{"compound": "RuAs", "space_group": "P63/mmc", "method": "r²SCAN", "modulus of elasticity in shear [GPa]": 73, "modulus of elasticity in tension [GPa]": 193}
{"compound": "orthorhombic PdZr2Hf", "space_group": "Cmcm, #63", "method": "r²SCAN", "modulus of elasticity in shear [GPa]": 36, "modulus of elasticity in tension [GPa]": 97}